When zinc-blende BeS (F-43m) (ε_[110] = -1%, uniaxial) is calculated with HSE12s, the calculated energy band gap is 4.02 eV. Measurements on unstrained BeS (F-43m) find a band gap of 5.5 eV.